Q: What does r²SCAN-D4//ωB97X-D3(BJ) give for the gas-phase dissociative electron attachment e⁻ + AsMe2(iPr) → AsMe(iPr)⁻ + CH3 (remark: not checked against measurements)?
A: The thermochemical threshold energy at 0 K is 1.81 eV.

Q: What does transition-state theory on r²SCAN+rVV10 give for the reaction Ru(tmm)(CO)3 → Ru(tmm)(CO)2* + CO (Ru(tmm)(CO)3 = tricarbonyl(trimethylenemethane)ruthenium) at a full inhibitor layer of HCOOH (bound by HCOOH + OH* → CHO2* + H2O; 4.1 per nm²), less one molecule per cell, on a-SiO2 with a surface OH coverage of 4.1 per nm² (in-plane cell area 1.45 nm², pressure of the gas 10 Pa) (remark: not checked against measurements; one patch of a glass that a learned potential made; the slab has a lower form; with estimated vibrations)?
A: The log10 of the net rate per site in s⁻¹, ignoring competing reactions (150 °C) is -17.9, the log10 of the net rate per site in s⁻¹, ignoring competing reactions (250 °C) is -14.8 and the log10 of the net rate per site in s⁻¹, ignoring competing reactions (350 °C) is -12.7.

Q: What does LAK on r²SCAN geometries give for a Zn atom (bonded to 4 O at 1.89 to 2.08 Å) (the higher in coupling of 2 such) in amorphous In-Zn-O with In:Zn = 1:1 (pristine, quenched model 2) (remark: such values missed their lab check; a learned potential made the glass)?
A: The quadrupole coupling C_Q of ⁶⁷Zn is 34.3 MHz.

Q: What does RPBE on PBEsol geometries give for N interstitial at the (1/2)⟨110⟩ dislocation of 60° character in Ir (Fm-3m) (1/2⟨110⟩(111) slip system, dislocation line along ⟨110⟩, one defect every 8.1 Å along the dislocation) (remark: the same calculation in r2SCAN missed its lab check in other metals)?
A: The binding energy to the dislocation (positive if they attract) is 1.59 eV.

Task: estimate the r²SCAN+rVV10 result for polar orthorhombic HfO2 (space group 29) with cation-site Ba at 3.12% and compensating O vacancies on 1.56% of the O sublattice ((001) film, -3% biaxial strain, Hf31BaO63 SQS cell, homogeneous polarization switching with polar and spacer layers interchanged).
Answer: volume per cation site (at the transition state) 32.11 Å³ and theoretical band gap (at the transition state) 4.6 eV

Q: What does r2SCAN give for an isolated [110] wire in vacuum, 0.43 nm in diameter, of W (Im-3m) (4 atoms in one repeat length)?
A: The share of the bulk's bonds lost in the ideal cut (bonds of up to 3.3 Å) is 64 % and the share of undercoordinated atoms in the ideal cut is 100 %.

Q: What does r2SCAN give for a free-standing (11-20) slab, 1.1 nm thick, of Os (P6_3/mmc) (number of atomic layers N = 8) (remark: the relaxation wasn't fully converged; magnetic here, unlike the bulk, perhaps spuriously; functionals differ widely on its moments)?
A: The largest atomic magnetic moment is 0.48 μB, the lowest atomic magnetic moment (negative if opposed to the largest) is 0.00 μB and the net sum of the atomic magnetic moments (per 16-atom cell) is 2.12 μB.

Task: estimate the PBEsol result for polar orthorhombic Hf0.5Zr0.5O2 (space group 29) with cation-site Y at 6.25% and compensating O vacancies on 1.56% of the O sublattice ((001)-oriented film, ε = -2% (biaxial), one Hf15Zr15Y2O63 special quasirandom structure, monodomain, x1 along the long cell axis, x3 along P referenced to fluorite) (remark: not checked against measurements).
Answer: piezoelectric constant e33 -0.79 C/m², piezoelectric constant e31 -0.51 C/m², piezoelectric constant e32 -1.58 C/m², piezoelectric constant e15 0.02 C/m² and piezoelectric constant e24 0.83 C/m²

Q: What does optB88-vdW//r²SCAN+rVV10 give for the reaction HfCp(NMe2)3 → Hf(C5H5)(NMe2)2* + NMe2* (HfCp(NMe2)3 = (cyclopentadienyl)tris(dimethylamido)hafnium) at a full inhibitor layer of 1,2,4-triazole (bound by triazole → C2H2N3* + ½ H2; 5.4 per nm²) on clean Cu(111) (in-plane cell area 1.48 nm²) (remark: not checked against measurements; a lower path may exist; an unconfirmed saddle; the inhibitors move aside, over an unknown barrier)?
A: The transition-state energy (relative to the separated reactants) is 0.82 eV, the activation barrier (from the adsorbed state) is 2.38 eV and the shift of the transition-state energy by the inhibitor (inhibited less uninhibited surface, each at its best site) is 1.22 eV.

Task: estimate the PBEsol result for Sc on Si's site in 4H-SiC (P63mc) (4H polytype, quasi-cubic (k) Si site, charge -1) (remark: from a small supercell, whose images affect the defect strongly).
Answer: on-site force constant of Sc (softest direction) 16.8 eV/Å², on-site force constant of Sc (intermediate direction) 20.8 eV/Å² and on-site force constant of Sc (stiffest direction) 20.8 eV/Å²

Q: What does ωB97M-V//ωB97X-D3(BJ) give for the electron-induced loss of a singly charged fluorine cation from gas-phase OF2 leaving neutral OF and 2 free electrons (remark: not checked against measurements)?
A: The thermochemical threshold energy at 0 K is 19.08 eV.

Q: What does r2SCAN give for heavily bismuth-doped SiGe (F-43m, 1.5×10²¹ dopant atoms/cm³ on 6.25% of the silicon sites) (neutral dopants arranged periodically in an ordered alloy, fixed undoped r2SCAN cell, without spin-orbit interaction) (remark: not checked against measurements; the sampled k-points may miss some valleys)?
A: The Fermi level above the conduction band edge is 0.339 eV.

Task: estimate the PBE0-D3(BJ)/SMD//B3LYP-D4 with 12 explicit outer waters result for the reaction of [RuO(H2O)5]²⁺ with NH3 in water to give [RuO(NH3)(H2O)4]²⁺ and H2O (remark: not checked against measurements, and ωB97M-V/SMD's mean absolute error on binding constants is 1.8 log units).
Answer: log10 of the equilibrium constant at 25 °C 9.2

Q: What does r2SCAN give for an O atom (bonded to 1 Ga and 2 Zn; 3.24 Å from the defect) at an O vacancy (charge 0; the missing O was bonded to 2 In and 1 Zn; nearest metals Zn at 1.7 Å, In at 1.8 Å, In at 2.2 Å, Zn at 2.7 Å and Zn at 3.1 Å) in non-crystalline InGaZnO4 (remark: such values missed their lab check; a learned potential made the glass)?
A: The quadrupole coupling C_Q of ¹⁷O is 5.14 MHz and the field-gradient asymmetry η is 0.47.

Q: What does r²SCAN ΔSCF on r²SCAN+rVV10 geometries give for a Cl atom (in ClSi; bonded to Si) of reacted SiH3Cl (split into ClSi (on Rh) and 3 × H (on Rh)) on clean Rh(111) (adsorbed at an areal density of 1.01/nm²) (remark: its lab check passed, but had no case like this; other products may be lower)?
A: The core-level Cl 2p3/2 binding energy (from the Fermi level, calibrated to one measured line) is 199.15 eV.

Task: estimate the CCSD(T)//PBE0-D3(BJ) result for the gas-phase reaction SeHEt → Se + C2H6 (remark: not checked against measurements).
Answer: reaction enthalpy at 298 K 151.0 kJ/mol

Task: estimate the transition-state theory on optB88-vdW//r²SCAN+rVV10 result for tricarbonyl(trimethylenemethane)ruthenium adsorbed on a full inhibitor layer of trichloro(propyl)silane (bound by Si(nPr)Cl3 + H* → SiC3H7Cl2* + HCl; 2.6 per nm²), less one molecule per cell, on a-Si3N4 with 4.3 NH2/nm² and 4.3 NH/nm² (in-plane cell area 1.16 nm²) (remark: not checked against measurements; one patch of a glass that a learned potential made; the slab has a lower form; with estimated vibrations).
Answer: log10 of the rate constant of molecular desorption in s⁻¹ (150 °C) 11.0, log10 of the rate constant of molecular desorption in s⁻¹ (250 °C) 12.3 and log10 of the rate constant of molecular desorption in s⁻¹ (350 °C) 13.1

Q: What does harmonic transition-state theory on rev-vdW-DF2 give for the NbF5* + SiI3* → NbF4* + SiFI3* step on the (10-12) surface of NbSi2 with Si termination (remark: this method missed its lab check on barriers; further bonds break past the saddle)?
A: The log10 of the forward rate constant in s⁻¹ (200 °C, per site at unit coverages) is 7.2, the log10 of the forward rate constant in s⁻¹ (300 °C, per site at unit coverages) is 8.0, the log10 of the forward rate constant in s⁻¹ (400 °C, per site at unit coverages) is 8.5 and the log10 of the backward rate constant in s⁻¹ (300 °C, per site at unit coverages) is 9.4.

Q: What does G0W0 from r²SCAN + r²SCAN relaxation energies give for Au at an interstitial site (Au_i) in ferroelectric orthorhombic O2Zr (remark: a lower state may be missing; spin-orbit coupling matters here, and is left out; less sure for a partly filled d or f shell; the carriers may be the host's own; an unsure finite-size correction; a charge may not be stable; the host's gap may be too narrow; not converged with the cell's size; not checked against measurements)?
A: The transition level above valence band (+4/+3) is 0.11 eV.

Task: estimate the PBEsol result for Ta on Ru's site at the prismatic ⟨a⟩ edge dislocation in Ru (P63/mmc) (Burgers vector 1/3⟨11-20⟩, line along [0001], glide plane (1-100), one defect per 8.5 Å of line).
Answer: distance from Ta to its nearest atom (at the core) 2.66 Å, Löwdin charge of Ta (at the core) 0.22 e, distance of its best site from the core's centre 1.7 Å and excess Voronoi volume of its best site in the clean core 21.2 %

Task: estimate the harmonic transition-state theory on rev-vdW-DF2 result for MoI* → Mo* + I* on Si-precovered Mo(110) (14.3 Si/nm²) (slab cell with a surface area of 1.12 nm²) (remark: this method missed its lab check on clean surfaces' barriers; the surface itself rearranges; the layer rearranges into a higher form than its reference, and a lower one may exist).
Answer: log10 of the backward rate constant in s⁻¹ (300 °C, per site at unit coverages) 13.1

Task: estimate the PBEsol result for m-Hf0.5Zr0.5O2 (space group P21/c) with substitutional La at 3.12% and Sc at 3.12% of cation sites plus charge-compensating vacancies at 1.56% of O sites (fully relaxed, single Hf15Zr15LaScO63 SQS) (remark: not checked against measurements).
Answer: mean optical permittivity 5.10

Task: estimate the r2SCAN result for an O atom (bonded to 2 In, 1 Ga and 1 Zn; 2.83 Å from the defect) at an O vacancy holding two H (charge +2; as one H on metal and a hydroxyl; the missing O was bonded to 2 In and 1 Zn; nearest metals In at 1.9 Å, Zn at 2.3 Å, In at 2.6 Å, Ga at 2.9 Å and Ga at 3.3 Å) in amorphous In-Ga-Zn oxide (In:Ga:Zn = 3:2:1) (remark: not checked against measurements; a learned potential made the glass; without the cell's charged background, about 0.2 eV higher per unit of positive charge; with the core hole its sign may differ).
Answer: initial-state O 1s binding-energy shift (relative to its element's mean in the defect-free film) 0.91 eV and initial-state O 1s binding-energy shift (relative to the same atom without the defect) -0.06 eV

Q: What does PBEsol on rescaled r²SCAN geometries give for an isolated [111] wire in vacuum, 0.96 nm in diameter, of AlRh (Pm-3m) (wire stoichiometry Al14Rh14, 28 atoms in the 1D unit cell, temperature 300 K, axial current flow) (remark: not checked against measurements)?
A: The ballistic conductance (Fermi level shifted by -0.2 eV) is 1.98 G₀, the ballistic conductance (Fermi level shifted by -0.1 eV) is 3.39 G₀, the ballistic conductance (Fermi level shifted by +0.1 eV) is 2.93 G₀ and the ballistic conductance (Fermi level shifted by +0.2 eV) is 3.21 G₀.